Formula, Symmetry, System, Method, Remark, Formation enthalpy [eV]
CaF2-type CoSi2, -, "neutral silicon vacancy, Si-rich limit, 24-atom supercell", PET-OMat-S (machine-learned potential), -, 2.10
Ba3Sr, Fm-3m, "neutral strontium vacancy, Ba-rich limit, 32-atom supercell", GGA-PBE, doubtful: it includes the strain energy of another functional's geometry, 2.25
La2Sn2O7, Fd-3m, "neutral O vacancy (next to 4 La), 44-atom cell, from the pure elements", MACE-MPA-0 (machine-learned potential), -, 6.62
Zn2SSe, P3m1, "neutral native zinc interstitial, supercell size: 36 atoms, reference: pure elements", PET-OMAD-S+D3(BJ) (machine-learned potential), -, 2.61
InGa3S4, P3m1, "neutral Ga vacancy (site 2 of 3), 32-atom cell, from the pure elements", PBE+D4, doubtful: it includes the strain energy of another functional's geometry, 3.48
GeSi7, Pm, "neutral silicon vacancy (site 4 of 7), Ge-rich limit, 32-atom supercell", AM05, doubtful: it includes the strain energy of another functional's geometry, 3.62
In2PAs, P3m1, "neutral In interstitial, 32-atom cell, from the pure elements", r²SCAN+D3(BJ), doubtful: it includes the strain energy of another functional's geometry, 2.16
WMoS2Se2, P-6m2, "neutral molybdenum vacancy, supercell size: 24 atoms, reference: pure elements", GGA-PBEsol, doubtful: it includes the strain energy of another functional's geometry, 6.86
K2RuMoO6, P4/mmm, "neutral oxygen vacancy (next to 2 Ru), supercell size: 30 atoms, reference: pure elements", r²SCAN, -, 3.41
Zn2SiGeAs4, I-4, "neutral zinc vacancy (site 1 of 2), supercell size: 40 atoms, reference: pure elements", r²SCAN+D3(BJ), doubtful, 2.43
rock-salt SnTe, Fm-3m, "neutral tellurium vacancy, Te-rich limit, 32-atom supercell", SevenNet-0 (machine-learned potential), -, 1.54
GeSi2O6, C2, "neutral germanium vacancy, supercell size: 36 atoms, reference: pure elements", r²SCAN, -, 13.12
Hf4TiC2N3, Cm, "neutral Ti-on-Hf antisite (site 3 of 4), 30-atom cell, from the pure elements", SevenNet-0 (machine-learned potential), -, 0.23
Cu3Se2, Cm, "neutral oxygen in an interstitial position, Cu-rich limit, 30-atom supercell", r²SCAN, -, 0.06
FeBr3, R-3, "neutral iron vacancy, Br-rich limit, 32-atom supercell", rev-vdW-DF2, -, 0.16
Pb2ZrTiO6, P4mm, "neutral Pb vacancy (site 2 of 2), 30-atom cell, from the pure elements", GGA-PBE, -, 4.08
Ga2AlN2P, P3m1, "neutral gallium vacancy (site 2 of 4), supercell size: 36 atoms, reference: pure elements", GGA-PBEsol, -, 3.16
SnGeO4, Cmmm, "neutral oxygen vacancy (next to 1 Ge and 2 Sn), supercell size: 24 atoms, reference: pure elements", GGA-PBEsol, -, 3.88
CaCuF4, I4/mcm, "neutral copper vacancy, supercell size: 24 atoms, reference: pure elements", SevenNet-l3i5 (machine-learned potential), -, 4.41
NaLi3H4, Pm-3m, "neutral sodium vacancy, supercell size: 32 atoms, reference: pure elements", r²SCAN, -, 3.32
Ge5Si3, P3m1, "neutral Ge-on-Si antisite (site 1 of 3), 32-atom cell, Ge-rich", GGA-PBE, -, 0.08
In5Ga3Se5S3, P1, "neutral selenium on the indium site (site 5 of 5), supercell size: 32 atoms, reference: pure elements", PET-OMat-S+D3(BJ) (machine-learned potential), -, 2.10
Sn3Si5, P1, "neutral silicon on the tin site (next to 1 Si and 3 Sn), Si-rich limit, 32-atom supercell", GGA-PBE, doubtful: it includes the strain energy of another functional's geometry, -0.09
alpha-PbO, P4/nmm, "neutral Pb vacancy, under -1.5% of biaxial strain in the (001) plane, 32-atom cell, O-rich", rev-vdW-DF2, -, 1.68